DFT results

r2SCAN+rVV10 run on Hf(NEt2)4 adsorbed on W(110), with half a layer of O in threefold hollows (2×1), coverage 0.59 per nm², intact finished: shortest bond length between an Hf atom of the adsorbate and an O atom of the surface = 2.80 Å, largest change in d(Hf–N) from the free to the adsorbed molecule = 0.063 Å, largest change in d(C–H) from the free to the adsorbed molecule = 0.054 Å, largest change in d(C–N) from the free to the adsorbed molecule = -0.027 Å
r2SCAN+rVV10 run on HfCl4 adsorption complex on O-terminated TiN(111), with the O overlayer continuing the N sublattice at 1 ML and one third of its atoms bonded to H, coverage 1.08 per nm², intact (remark: an idealized termination) finished: shortest bond length between an Hf atom of the adsorbate and an O atom of the surface = 2.02 Å, shortest O-H···Cl hydrogen bond length, from surface H to acceptor Cl = 2.05 Å, largest change in d(Hf–Cl) from the free to the adsorbed molecule = 0.126 Å
r2SCAN+rVV10 run on HfF4 on an amorphous SiO2 film surface with [OH] = 4.1 nm⁻², coverage 0.69 per nm², intact (remark: one small patch, and a learned potential made the glass; the surface is metastable, as it has a lower form) finished: shortest bond length between an Hf atom of the adsorbate and an O atom of the surface = 2.29 Å, shortest O-H···F hydrogen bond length, from surface H to acceptor F = 1.82 Å, largest change in d(Hf–F) from the free to the adsorbed molecule = 0.111 Å
rev-vdW-DF2 run on HfCl4 on Mo(110) precovered with 0.5 ML O in threefold hollow sites, (2×1) cell, coverage 0.89 per nm², intact (remark: at best metastable, as a reacted form is lower in r2SCAN+rVV10) finished: shortest bond length between an Hf atom of the adsorbate and an O atom of the surface = 2.17 Å